Simulation summary

compound; space group; system; theory; remark; result
α-quartz silica; -; C_Si–V_O center, charge +1, spin 1/2, about C1 symmetry, nucleus: O with 2 Si at 1.61 to 1.62 Å, 1.62 Å from the atom with the most spin; hybrid DFT (HSE06); this charge is never the stable one; "¹⁷O Fermi contact term -49.5 MHz; electron–nuclear dipolar coupling constant T for ¹⁷O (A∥ = A_iso + 2T) -12.9 MHz; oxygen-17 quadrupole coupling constant (QCC) -5.20 MHz; η_Q 0.39; Voronoi atomic spin population ρ 0.077 electrons; PAW-sphere s spin population of the atom 0.006 electrons"
monoclinic HfO2; P21/c; Ru on Hf's site, charge +2, spin 1, about C1 symmetry, nucleus: O with 1 Ru at 2.11 Å, 3 Hf at 2.21 to 2.29 Å and 2 O at 2.38 to 2.39 Å, 2.11 Å from the atom with the most spin; PBEsol on HSE06 geometries; -; "¹⁷O Fermi contact term 0.44 MHz; electron–nuclear dipolar coupling constant T for ¹⁷O (A∥ = A_iso + 2T) 2.59 MHz; oxygen-17 quadrupole coupling constant (QCC) -6.23 MHz; Voronoi atomic spin population ρ -0.004 electrons"